{"formula": "hexagonal BaYZn4", "sg": "P6/mmm", "xc": "r2SCAN meta-GGA", "density [g/cm³]": 5.65}
{"formula": "Ca2GeN", "sg": "Cmcm", "xc": "r2SCAN meta-GGA", "density [g/cm³]": 3.53, "B [GPa]": 58.9}
{"formula": "orthorhombic ordered Mg1.5Zn0.5Rh", "sg": "Cmmm", "xc": "r2SCAN meta-GGA", "remark": "elastically unstable", "density [g/cm³]": 6.22}
{"formula": "cubic Co4HfMn", "sg": "F-43m", "xc": "r2SCAN meta-GGA", "density [g/cm³]": 10.1}
{"formula": "orthorhombic Mn3Nb2Ti3", "sg": "Immm", "xc": "r2SCAN meta-GGA", "density [g/cm³]": 6.66}
{"formula": "InVO2(SeO3)2", "sg": "Pm", "xc": "r2SCAN meta-GGA", "density [g/cm³]": 4.45, "experiment": "density = 4.498 g/cm³ (calculated from cell, X-ray diffraction)"}
{"formula": "Sr3Zn2Sn7", "sg": "Cmmm", "xc": "r2SCAN meta-GGA", "density [g/cm³]": 6.06}
{"formula": "CoSc6Te5", "sg": "C2/m", "xc": "r2SCAN+rVV10", "density [g/cm³]": 5.44}
{"formula": "tetragonal As4Cu3PtSr2", "sg": "P-4m2", "xc": "r2SCAN meta-GGA", "density [g/cm³]": 7.53}
{"formula": "tetragonal LaRu2Y2", "sg": "P4/mbm", "xc": "r2SCAN meta-GGA", "density [g/cm³]": 7.50}
{"formula": "tetragonal BaIn2Pd2", "sg": "I4/mmm", "xc": "r2SCAN meta-GGA", "density [g/cm³]": 7.76}
{"formula": "tetragonal Ca2OSe", "sg": "P4/nmm", "xc": "r2SCAN meta-GGA", "remark": "elastically unstable", "density [g/cm³]": 3.53}
{"formula": "orthorhombic Ga8Ge", "sg": "Fmmm", "xc": "r2SCAN meta-GGA", "remark": "elastically unstable", "density [g/cm³]": 6.41}
{"formula": "hexagonal NbZn15", "sg": "P-6m2", "xc": "r2SCAN meta-GGA", "density [g/cm³]": 7.67}
{"formula": "Ag6ZnF12", "sg": "R-3", "xc": "r2SCAN meta-GGA", "density [g/cm³]": 5.79}
{"formula": "tetragonal B4CeFe4", "sg": "P4_2/n", "xc": "r2SCAN meta-GGA", "density [g/cm³]": 7.10}
{"formula": "orthorhombic CCoLa2", "sg": "Immm", "xc": "r2SCAN+rVV10", "density [g/cm³]": 5.96}
{"formula": "rhombohedral Ba2NdO6Sb", "sg": "R-3", "xc": "r2SCAN meta-GGA", "density [g/cm³]": 6.68}
{"formula": "rhombohedral strontium stannate", "sg": "R-3c", "xc": "r2SCAN meta-GGA", "density [g/cm³]": 6.37, "experiment": "SrSnO3 (orthorhombic, Pnma): density = 6.56 g/cm³ (powder, X-ray density)"}
{"formula": "alpha-strontium pyrophosphate", "xc": "r2SCAN meta-GGA", "density [g/cm³]": 3.65, "experiment": "Sr2P2O7 (α, Pna21): density = 3.65 g/cm³ (X-ray)"}
{"formula": "orthorhombic CoCuZr2", "sg": "Amm2", "xc": "r2SCAN meta-GGA", "remark": "elastically unstable", "density [g/cm³]": 7.44}
{"formula": "Bi2CoTiO6", "sg": "Pm", "xc": "r2SCAN+U", "density [g/cm³]": 7.44}
{"formula": "orthorhombic CeIr3Si2", "sg": "Imma", "xc": "r2SCAN meta-GGA", "density [g/cm³]": 13.1}
{"formula": "orthorhombic Ir4Sn4Y3", "sg": "Immm", "xc": "r2SCAN meta-GGA", "density [g/cm³]": 10.5}